Computed values

indium nitride (InN), substitutional La on the In site
functional: DFT-HSE06
distance from the La atom to its nearest neighbour, N (charge 0): 2.33 Å
displacement of the La atom from the lattice site (charge 0): 0.03 Å

ScAl7N8 (Cm), La on Al's site, an ordered alloy, on the 2a site with 4 N neighbours at a mean 1.91 Å
functional: DFT-HSE06
distance from the La atom to its nearest neighbour, N (charge +1): 2.27 Å
displacement of the La atom from the lattice site (charge +1): 0.18 Å
distance from the La atom to its nearest neighbour, N (charge 0): 2.29 Å
displacement of the La atom from the lattice site (charge 0): 0.03 Å
distance from the La atom to its nearest neighbour, N (charge -1): 2.29 Å
displacement of the La atom from the lattice site (charge -1): 0.15 Å

YAl3N4 (Cm), substitutional La on the Al site, ordered alloy, Wyckoff position 2a, coordinated by 4 N at an average distance of 1.96 Å
functional: DD-RSH-CAM
remark: this charge state isn't settled
distance from the La atom to its nearest neighbour, N (charge +2): 2.29 Å
displacement of the La atom from the lattice site (charge +2): 0.33 Å
distance from the La atom to its nearest neighbour, N (charge +1): 2.30 Å
displacement of the La atom from the lattice site (charge +1): 0.33 Å
distance from the La atom to its nearest neighbour, N (charge 0): 2.32 Å
displacement of the La atom from the lattice site (charge 0): 0.04 Å